Calculated properties

1. hydroxylated (101) face of α-cristobalite SiO₂ with 4.9 OH nm⁻² present as single silanols, band of the symmetric C-H stretch of CH3 bonded to C (mixed with the symmetric C-H stretch of CH2 bonded to C and N; 2 modes per cell) at the reacting site after the step O-H* + SiMe3(NEt2) → O-SiMe2(NEt2)* + CH4, A_cell = 1.6 nm²: r2SCAN+rVV10 (remark: the product may have lower forms) average interatomic distance in the bonds that stretch 1.093 Å, Cartesian harmonic force constant k coupling the two atoms along their bond 29.9 eV/Å², band composition (share of the assigned motion) 68 %